{"formula": "Ag2MnAuCl8", "sg": "P-1", "xc": "r²SCAN+U", "electrons per atom (filled shells, Ag 4d)": 9.8, "band centre from the valence band top (filled shells, Ag 4d) [eV]": -2.09, "electrons per atom (filled shells, Mn 3d)": 5.1, "band centre from the valence band top (filled shells, Mn 3d) [eV]": -4.00, "electrons per atom (filled shells, Au 5d)": 9.1, "band centre from the valence band top (filled shells, Au 5d) [eV]": -4.23}
{"formula": "F4FeGe", "sg": "Pmn21", "xc": "r²SCAN+U", "electrons per atom (filled shells, F 2p)": 5.7, "band centre from the valence band top (filled shells, F 2p) [eV]": -4.95}
{"formula": "AcCe2Cs3Te6", "sg": "C2/m", "xc": "r²SCAN+rVV10", "electrons per atom (filled shells, Ac 5f)": 0.4, "band centre from the valence band top (filled shells, Ac 5f) [eV]": -2.78, "electrons per atom (filled shells, Te 5s)": 1.7, "band centre from the valence band top (filled shells, Te 5s) [eV]": -10.43, "electrons per atom (filled shells, Te 5p)": 4.8, "band centre from the valence band top (filled shells, Te 5p) [eV]": -1.90}
{"formula": "(C6H4S4)(C6O2I4)", "sg": "P-1", "xc": "r²SCAN+rVV10", "electrons per atom (filled shells, C 2p)": 2.5, "band centre from the valence band top (filled shells, C 2p) [eV]": -6.16, "electrons per atom (filled shells, H 1s)": 0.6, "band centre from the valence band top (filled shells, H 1s) [eV]": -8.02, "electrons per atom (filled shells, O 2p)": 4.6, "band centre from the valence band top (filled shells, O 2p) [eV]": -4.30}
{"formula": "PTeCl9", "sg": "Ima2", "xc": "r²SCAN+rVV10", "electrons per atom (filled shells, P 3p)": 1.6, "band centre from the valence band top (filled shells, P 3p) [eV]": -7.69, "electrons per atom (filled shells, Te 5s)": 1.9, "band centre from the valence band top (filled shells, Te 5s) [eV]": -10.90, "electrons per atom (filled shells, Te 5p)": 2.6, "electrons per atom (filled shells, Cl 3p)": 5.3}
{"formula": "GaMn2Rh3", "sg": "Cmmm", "xc": "r2SCAN", "electrons per atom (filled shells, Mn 3d)": 5.5, "band centre from the Fermi level (filled shells, Mn 3d) [eV]": -2.71, "electrons per atom (filled shells, Rh 4d)": 8.4, "band centre from the Fermi level (filled shells, Rh 4d) [eV]": -2.60, "electrons per atom (filled shells, Ga 4s)": 1.1, "band centre from the Fermi level (filled shells, Ga 4s) [eV]": -7.31}
{"formula": "Al3Mg2Pd", "sg": "P63/mmc", "xc": "r2SCAN", "electrons per atom (filled shells, Pd 4d)": 9.4, "band centre from the Fermi level (filled shells, Pd 4d) [eV]": -4.12, "electrons per atom (filled shells, Al 3p)": 2.8, "band centre from the Fermi level (filled shells, Al 3p) [eV]": -3.64}
{"formula": "Bi2Pd3Se2", "sg": "I213", "xc": "r2SCAN", "electrons per atom (filled shells, Se 4p)": 4.4, "band centre from the Fermi level (filled shells, Se 4p) [eV]": -3.62}
{"formula": "CoFeHfZr", "sg": "F-43m", "xc": "r2SCAN", "electrons per atom (filled shells, Hf 5d)": 3.1, "band centre from the Fermi level (filled shells, Hf 5d) [eV]": -2.28, "electrons per atom (filled shells, Zr 4d)": 3.2, "band centre from the Fermi level (filled shells, Zr 4d) [eV]": -2.33, "electrons per atom (filled shells, Fe 3d)": 6.9, "band centre from the Fermi level (filled shells, Fe 3d) [eV]": -1.53}
{"formula": "Ca3S8Y4", "sg": "C2/m", "xc": "r2SCAN", "electrons per atom (filled shells, Y 4d)": 2.0, "electrons per atom (filled shells, S 3p)": 5.0, "band centre from the Fermi level (filled shells, S 3p) [eV]": -4.56}
{"formula": "GeIr2Zr", "sg": "Cmcm", "xc": "r2SCAN", "electrons per atom (filled shells, Ge 4p)": 2.9, "band centre from the Fermi level (filled shells, Ge 4p) [eV]": -4.65}
{"formula": "Y12Ni6Ag", "sg": "Im-3", "xc": "r2SCAN", "electrons per atom (filled shells, Y 4d)": 2.1, "band centre from the Fermi level (filled shells, Y 4d) [eV]": -1.51, "electrons per atom (filled shells, Ni 3d)": 8.9, "band centre from the Fermi level (filled shells, Ni 3d) [eV]": -2.03, "electrons per atom (filled shells, Ag 4d)": 9.8, "band centre from the Fermi level (filled shells, Ag 4d) [eV]": -4.70}
{"formula": "FeMn2Sn", "sg": "Imm2", "xc": "r2SCAN", "electrons per atom (filled shells, Sn 5p)": 3.5, "band centre from the Fermi level (filled shells, Sn 5p) [eV]": -3.85}
{"formula": "LiUO2(AsO4)·4H2O", "sg": "P4/n", "xc": "r²SCAN+rVV10", "electrons per atom (filled shells, U 6d)": 1.7, "band centre from the valence band top (filled shells, U 6d) [eV]": -2.89, "electrons per atom (filled shells, U 5f)": 2.6, "band centre from the valence band top (filled shells, U 5f) [eV]": -1.28, "electrons per atom (filled shells, H 1s)": 0.4, "band centre from the valence band top (filled shells, H 1s) [eV]": -6.17}
{"formula": "Li2Se6Sn3U", "sg": "C2/m", "xc": "r²SCAN+rVV10", "electrons per atom (filled shells, Se 4p)": 4.6, "band centre from the valence band top (filled shells, Se 4p) [eV]": -3.17}
{"formula": "Al3NiY2", "sg": "P63/mmc", "xc": "r2SCAN", "electrons per atom (filled shells, Y 4d)": 2.2, "band centre from the Fermi level (filled shells, Y 4d) [eV]": -2.08, "electrons per atom (filled shells, Ni 3d)": 8.9, "band centre from the Fermi level (filled shells, Ni 3d) [eV]": -1.89, "electrons per atom (filled shells, Al 3p)": 2.4, "band centre from the Fermi level (filled shells, Al 3p) [eV]": -2.94}
{"formula": "Co5FeO12", "sg": "C2/m", "xc": "r²SCAN+U+rVV10", "electrons per atom (filled shells, Co 3d)": 6.9, "band centre from the valence band top (filled shells, Co 3d) [eV]": -3.27, "electrons per atom (filled shells, Fe 3d)": 5.6, "band centre from the valence band top (filled shells, Fe 3d) [eV]": -5.70, "electrons per atom (filled shells, O 2p)": 4.8, "band centre from the valence band top (filled shells, O 2p) [eV]": -3.11}
{"formula": "Ba2O5Os", "sg": "Pnma", "xc": "r2SCAN", "electrons per atom (filled shells, Ba 5p)": 5.9, "band centre from the valence band top (filled shells, Ba 5p) [eV]": -12.01, "electrons per atom (filled shells, Os 5d)": 5.0, "band centre from the valence band top (filled shells, Os 5d) [eV]": -5.30, "electrons per atom (filled shells, O 2p)": 5.0, "band centre from the valence band top (filled shells, O 2p) [eV]": -3.52}
{"formula": "Rb2GaPuCl6", "sg": "P21/c", "xc": "r²SCAN+U", "electrons per atom (filled shells, Pu 5f)": 5.2, "band centre from the valence band top (filled shells, Pu 5f) [eV]": -0.54, "electrons per atom (filled shells, Cl 3p)": 5.5, "band centre from the valence band top (filled shells, Cl 3p) [eV]": -2.70}
{"formula": "Ca3Si5", "sg": "Fdd2", "xc": "r2SCAN", "electrons per atom (filled shells, Si 3p)": 3.4, "band centre from the Fermi level (filled shells, Si 3p) [eV]": -2.93}
{"formula": "AuS2Sc4Se", "sg": "P2/m", "xc": "r2SCAN", "electrons per atom (filled shells, Au 5d)": 9.6, "band centre from the Fermi level (filled shells, Au 5d) [eV]": -5.40, "electrons per atom (filled shells, Sc 3d)": 2.0, "band centre from the Fermi level (filled shells, Sc 3d) [eV]": -2.91, "electrons per atom (filled shells, Se 4p)": 4.7, "band centre from the Fermi level (filled shells, Se 4p) [eV]": -4.75}
{"formula": "BiNd2", "sg": "I4/mmm", "xc": "r²SCAN+rVV10", "electrons per atom (filled shells, Nd 5d)": 2.3, "band centre from the Fermi level (filled shells, Nd 5d) [eV]": -1.53, "electrons per atom (filled shells, Bi 6s)": 1.6, "band centre from the Fermi level (filled shells, Bi 6s) [eV]": -11.10, "electrons per atom (filled shells, Bi 6p)": 3.7, "band centre from the Fermi level (filled shells, Bi 6p) [eV]": -2.70}
{"formula": "La6Zn5", "sg": "Immm", "xc": "r2SCAN", "electrons per atom (filled shells, La 5d)": 2.6, "band centre from the Fermi level (filled shells, La 5d) [eV]": -1.39, "electrons per atom (filled shells, La 4f)": 0.1, "band centre from the Fermi level (filled shells, La 4f) [eV]": -0.89, "electrons per atom (filled shells, Zn 3d)": 9.9, "band centre from the Fermi level (filled shells, Zn 3d) [eV]": -7.13}
{"formula": "La2Pd5Sn", "sg": "I4mm", "xc": "r2SCAN", "electrons per atom (filled shells, La 5d)": 1.9, "band centre from the Fermi level (filled shells, La 5d) [eV]": -2.97, "electrons per atom (filled shells, La 4f)": 0.2, "band centre from the Fermi level (filled shells, La 4f) [eV]": -2.37, "electrons per atom (filled shells, Pd 4d)": 9.3, "band centre from the Fermi level (filled shells, Pd 4d) [eV]": -3.08}
{"formula": "BiNbO6Sr", "sg": "P-31c", "xc": "r2SCAN", "electrons per atom (filled shells, Bi 6s)": 1.0, "band centre from the valence band top (filled shells, Bi 6s) [eV]": -8.14, "electrons per atom (filled shells, Bi 6p)": 1.0, "band centre from the valence band top (filled shells, Bi 6p) [eV]": -3.65, "electrons per atom (filled shells, Nb 4d)": 2.5, "band centre from the valence band top (filled shells, Nb 4d) [eV]": -3.01}
{"formula": "La6Ga2Bi", "sg": "Immm", "xc": "r2SCAN", "electrons per atom (filled shells, Ga 4p)": 2.2, "band centre from the Fermi level (filled shells, Ga 4p) [eV]": -1.23, "electrons per atom (filled shells, Bi 6s)": 1.6, "band centre from the Fermi level (filled shells, Bi 6s) [eV]": -10.90, "electrons per atom (filled shells, Bi 6p)": 3.6, "band centre from the Fermi level (filled shells, Bi 6p) [eV]": -2.57}
{"formula": "NY2", "sg": "R-3m", "xc": "r²SCAN+rVV10", "electrons per atom (filled shells, Y 4d)": 1.8, "band centre from the Fermi level (filled shells, Y 4d) [eV]": -2.07, "electrons per atom (filled shells, N 2p)": 4.1, "band centre from the Fermi level (filled shells, N 2p) [eV]": -3.86}
{"formula": "EuKO4P", "sg": "Pnma", "xc": "r2SCAN", "electrons per atom (filled shells, P 3p)": 1.1, "band centre from the valence band top (filled shells, P 3p) [eV]": -9.18, "electrons per atom (filled shells, O 2p)": 5.0, "band centre from the valence band top (filled shells, O 2p) [eV]": -6.83}
{"formula": "Au5Ba2Ga3", "sg": "P-4m2", "xc": "r2SCAN", "electrons per atom (filled shells, Ba 5p)": 6.0, "band centre from the Fermi level (filled shells, Ba 5p) [eV]": -13.62, "electrons per atom (filled shells, Au 5d)": 9.7, "band centre from the Fermi level (filled shells, Au 5d) [eV]": -4.43, "electrons per atom (filled shells, Ga 4s)": 1.3, "band centre from the Fermi level (filled shells, Ga 4s) [eV]": -6.37}
{"formula": "AlC3S6Ta6", "sg": "C2/m", "xc": "r2SCAN", "electrons per atom (filled shells, Al 3p)": 1.7, "electrons per atom (filled shells, Ta 5d)": 3.8, "electrons per atom (filled shells, C 2p)": 3.3, "band centre from the Fermi level (filled shells, C 2p) [eV]": -5.25, "electrons per atom (filled shells, S 3p)": 4.6, "band centre from the Fermi level (filled shells, S 3p) [eV]": -4.58}
{"formula": "Ca2SnO4", "sg": "Cmce", "xc": "r2SCAN", "electrons per atom (filled shells, Sn 5s)": 0.7, "band centre from the valence band top (filled shells, Sn 5s) [eV]": -6.30, "electrons per atom (filled shells, Sn 5p)": 0.9, "band centre from the valence band top (filled shells, Sn 5p) [eV]": -3.35, "electrons per atom (filled shells, O 2p)": 5.2, "band centre from the valence band top (filled shells, O 2p) [eV]": -1.42}
{"formula": "Pr2ZnMnO6", "sg": "C2/m", "xc": "r²SCAN+U", "electrons per atom (filled shells, Pr 5d)": 1.2, "band centre from the valence band top (filled shells, Pr 5d) [eV]": -2.79, "electrons per atom (filled shells, Zn 3d)": 9.9, "band centre from the valence band top (filled shells, Zn 3d) [eV]": -4.49, "electrons per atom (filled shells, Mn 3d)": 4.8, "band centre from the valence band top (filled shells, Mn 3d) [eV]": -3.69}